DFT results

clean Si(100)-p(2×2) surface with asymmetric dimers, Si atom (bonded to 2 H and 2 N, and to Si of the surface) of intact adsorbed SiH2(NEt2)2, 0.42 nm⁻² coverage by HSE06 ΔSCF on r2SCAN+rVV10 geometries (remark: its lab check passed, but had no case like this; partly dissociated, with a bond stretched by over 18%; at best metastable, as a reacted form is lower) -> Si 2p3/2 core ionization energy (relative to the vacuum level of the surface with no adsorbate, calibrated using one experimental peak) 105.49 eV, XPS chemical shift of Si 2p3/2 from the substrate component 1.19 eV
α-cristobalite SiO$_2$(101) slab with single (Q3) silanols at a coverage of 4.9 nm⁻², Si atom (in H3O2Si; bonded to 2 H and O, and to O of the surface) of the adsorbed product of the step O-SiH3* + H2O2 → O-SiH2(OOH)* + H2 (earlier: SiH3(NiPr2) binds at O-H and loses NiPr2 as HNiPr2), 0.61 nm⁻² coverage by HSE06 ΔSCF on r2SCAN+rVV10 geometries (remark: its lab check passed, but had no case like this; the product may have lower forms) -> Si 2p3/2 core ionization energy (relative to the vacuum level of the surface with no adsorbate, calibrated using one experimental peak) 107.85 eV, XPS chemical shift of Si 2p3/2 from the substrate component -0.84 eV
clean C54-TiSi$_2$(001) slab, surface Si atom (bonded to 2 Si and 3 Ti, and to O of the adsorbate; level with the adsorbate-free surface's top heavy atom) beside intact adsorbed HCHO, 0.64 nm⁻² coverage by r2SCAN ΔSCF on r2SCAN+rVV10 geometries (remark: its lab check passed, but had no case like this; the thin slab distorts; the surface is metastable, as it has a lower form) -> binding energy of the Si 2p3/2 photoemission line (zero at the Fermi level, calibrated using one measured line) 99.79 eV, XPS chemical shift of Si 2p3/2 from the substrate component 0.81 eV, initial-state contribution to the substrate-referenced silicon 2p3/2 binding-energy shift 0.76 eV, Si 2p3/2 final-state shift vs. the substrate line 0.05 eV